DFT results

| Crystal | System | Method | Remark | Total energy relative to the wurtzite-structure film [meV per formula unit] |
|---|---|---|---|---|
| layered hexagonal (held flat) AlN with Zn on 8.33% of the cation sites and Si on 8.33% of the cation sites | clamped to the wurtzite phase's (0001) plane at +3% biaxial strain, one quasi-random Al40Zn4Si4N48 cell | r2SCAN+rVV10 | not checked against measurements | 249.1 |